Ti5FeCo6 (Immm) by r²SCAN => Fe-site Vzz -0.27 ×10²¹ V/m², ηQ(Fe) 0.00
Ba3Pt2InO9 (#194) by r²SCAN => In-site Vzz 0.80 ×10²¹ V/m², ηQ(In) 0.00, In NQCC (absolute value) 15.0 MHz, highest In NQR frequency 2.50 MHz
Y3Ru4Ge13 (Pm-3n) by r²SCAN => Y-site Vzz 8.61 ×10²¹ V/m², ηQ(Y) 0.00, Ru-site Vzz 2.67 ×10²¹ V/m², ηQ(Ru) 0.00, Ru NQCC (absolute value) 29.7 MHz, highest Ru NQR frequency 8.90 MHz
RuIr (#59) by r²SCAN => Ru-site Vzz 0.17 ×10²¹ V/m², ηQ(Ru) 0.29, Ru NQCC (absolute value) 1.91 MHz, highest Ru NQR frequency 0.562 MHz
Mg2Rh4In2B (#139) by r²SCAN => In-site Vzz -5.08 ×10²¹ V/m², ηQ(In) 0.00, In NQCC (absolute value) 94.8 MHz, highest In NQR frequency 15.8 MHz, B-site Vzz 1.86 ×10²¹ V/m², ηQ(B) 0.00
MgCo6Ga6 (#71) by r²SCAN => Mg-site Vzz 0.33 ×10²¹ V/m², ηQ(Mg) 0.91, Mg NQCC (absolute value) 1.58 MHz, highest Mg NQR frequency 0.424 MHz
Sc2Te3 (#163) by r²SCAN+rVV10 => Te-site Vzz -5.33 ×10²¹ V/m², ηQ(Te) 0.80
Zr2MoGa (#123) by r²SCAN => Zr-site Vzz 4.99 ×10²¹ V/m², ηQ(Zr) 0.34, Zr NQCC (absolute value) 21.2 MHz, highest Zr NQR frequency 6.23 MHz, Mo-site Vzz -3.12 ×10²¹ V/m², ηQ(Mo) 0.00
PrPd2O4 (#88) by r²SCAN => O-site Vzz -9.27 ×10²¹ V/m², ηQ(O) 0.67, O NQCC (absolute value) 5.74 MHz, highest O NQR frequency 1.60 MHz
CaCoN (#131) by r²SCAN => Ca-site Vzz -2.57 ×10²¹ V/m², ηQ(Ca) 0.00, Ca NQCC (absolute value) 2.54 MHz, highest Ca NQR frequency 0.544 MHz, Co-site Vzz 1.08 ×10²¹ V/m², ηQ(Co) 0.50
Sc3NiSn2 (Pnma) by r²SCAN => Ni-site Vzz 4.34 ×10²¹ V/m², ηQ(Ni) 0.49, Ni NQCC (absolute value) 17.0 MHz, highest Ni NQR frequency 8.83 MHz
CeZrF7 (#4) by r²SCAN+U => Zr-site Vzz 1.66 ×10²¹ V/m², ηQ(Zr) 0.80, Zr NQCC (absolute value) 7.08 MHz, highest Zr NQR frequency 1.93 MHz
Ca2MgAu2 (#127) by r²SCAN => Ca-site Vzz 1.57 ×10²¹ V/m², ηQ(Ca) 0.64, Ca NQCC (absolute value) 1.55 MHz, highest Ca NQR frequency 0.318 MHz, Mg-site Vzz 1.17 ×10²¹ V/m², ηQ(Mg) 0.00
HfNbC (#31) by r²SCAN => Hf-site Vzz 30.5 ×10²¹ V/m², ηQ(Hf) 0.68, Hf NQCC (absolute value) 2484 MHz, highest Hf NQR frequency 506 MHz, Nb-site Vzz 13.2 ×10²¹ V/m², ηQ(Nb) 0.90
Sr2MgAg4Sn3 (P-4m2) by r²SCAN => Sr-site Vzz 2.35 ×10²¹ V/m², ηQ(Sr) 0.20, Sr NQCC (absolute value) 17.3 MHz, highest Sr NQR frequency 2.88 MHz, Mg-site Vzz 0.70 ×10²¹ V/m², ηQ(Mg) 0.00
Ba2Pt6SnSi (#12) by r²SCAN => Ba-site Vzz 4.43 ×10²¹ V/m², ηQ(Ba) 0.46, Ba NQCC (absolute value) 25.3 MHz, highest Ba NQR frequency 13.1 MHz, Sn-site Vzz -16.8 ×10²¹ V/m², ηQ(Sn) 0.22
Hf6CuIn2 (#189) by r²SCAN => Cu-site Vzz 5.06 ×10²¹ V/m², ηQ(Cu) 0.00, Cu NQCC (absolute value) 26.9 MHz, highest Cu NQR frequency 13.4 MHz, In-site Vzz 17.2 ×10²¹ V/m², ηQ(In) 0.00
BaSr2Zn2Ga2 (#166) by r²SCAN+rVV10 => Ba-site Vzz -9.76 ×10²¹ V/m², ηQ(Ba) 0.00, Ba NQCC (absolute value) 55.7 MHz, highest Ba NQR frequency 27.9 MHz, Sr-site Vzz 2.33 ×10²¹ V/m², ηQ(Sr) 0.00
MnRh4CuAl2 (#123) by r²SCAN => Mn-site Vzz 0.08 ×10²¹ V/m², ηQ(Mn) 0.19, Mn NQCC (absolute value) 0.670 MHz, highest Mn NQR frequency 0.200 MHz, Rh-site Vzz -1.95 ×10²¹ V/m², ηQ(Rh) 0.96
Au8In2Sn (#71) by r²SCAN => In-site Vzz -6.39 ×10²¹ V/m², ηQ(In) 0.21, In NQCC (absolute value) 119 MHz, highest In NQR frequency 19.8 MHz, Sn-site Vzz 6.04 ×10²¹ V/m², ηQ(Sn) 0.28
Ba3EuPa2O9 (#5) by r²SCAN => Eu-site Vzz -7.47 ×10²¹ V/m², ηQ(Eu) 0.83, Eu NQCC (absolute value) 163 MHz, highest Eu NQR frequency 44.3 MHz
Sc2FeAgC (#123) by r²SCAN => Ag-site Vzz 0.65 ×10²¹ V/m², ηQ(Ag) 0.00, C-site Vzz -1.66 ×10²¹ V/m², ηQ(C) 0.00
BaLaAl2Ge2 (#164) by r²SCAN => Ba-site Vzz -1.99 ×10²¹ V/m², ηQ(Ba) 0.00, Ba NQCC (absolute value) 11.4 MHz, highest Ba NQR frequency 5.68 MHz, La-site Vzz 4.94 ×10²¹ V/m², ηQ(La) 0.00
Sr2AlGe (#11) by r²SCAN => Al-site Vzz 0.81 ×10²¹ V/m², ηQ(Al) 0.43, Al NQCC (absolute value) 2.89 MHz, highest Al NQR frequency 0.837 MHz, Ge-site Vzz 0.70 ×10²¹ V/m², ηQ(Ge) 0.98
Tl3Zn2Cl2F5 (#139) by r²SCAN+rVV10 => Zn-site Vzz -3.20 ×10²¹ V/m², ηQ(Zn) 0.00, Zn NQCC (absolute value) 9.43 MHz, highest Zn NQR frequency 2.83 MHz, Cl-site Vzz 7.54 ×10²¹ V/m², ηQ(Cl) 0.00
BaCuSnAs2 (#12) by r²SCAN+rVV10 => Ba-site Vzz -3.80 ×10²¹ V/m², ηQ(Ba) 0.59, Ba NQCC (absolute value) 21.7 MHz, highest Ba NQR frequency 11.5 MHz, Cu-site Vzz 2.68 ×10²¹ V/m², ηQ(Cu) 0.54
TlOs(PO4)2 (#147) by r²SCAN => Tl-site Vzz 7.56 ×10²¹ V/m², ηQ(Tl) 0.02, P-site Vzz -5.69 ×10²¹ V/m², ηQ(P) 0.01
TaSe2 (R-3m) by r²SCAN+rVV10 => Ta-site Vzz -17.8 ×10²¹ V/m², ηQ(Ta) 0.00, Ta NQCC (absolute value) 1365 MHz, highest Ta NQR frequency 292 MHz
TiRu3Ga2 (P4/mmm) by r²SCAN => Ti-site Vzz 0.69 ×10²¹ V/m², ηQ(Ti) 0.00, Ti NQCC (absolute value) 4.14 MHz, highest Ti NQR frequency 0.886 MHz, Ga-site Vzz -1.29 ×10²¹ V/m², ηQ(Ga) 0.00
RbCuAuCl6 (#1) by r²SCAN+U+rVV10 => Rb-site Vzz 3.74 ×10²¹ V/m², ηQ(Rb) 0.95, Rb NQCC (absolute value) 12.1 MHz, highest Rb NQR frequency 6.88 MHz, Cu-site Vzz -11.2 ×10²¹ V/m², ηQ(Cu) 0.21
Ba4MgAg3 (#25) by r²SCAN => Mg-site Vzz 0.87 ×10²¹ V/m², ηQ(Mg) 0.43, Mg NQCC (absolute value) 4.17 MHz, highest Mg NQR frequency 1.21 MHz
Na2HfSe2S (#12) by r²SCAN => S-site Vzz -1.64 ×10²¹ V/m², ηQ(S) 0.07, S NQCC (absolute value) 2.74 MHz, highest S NQR frequency 1.37 MHz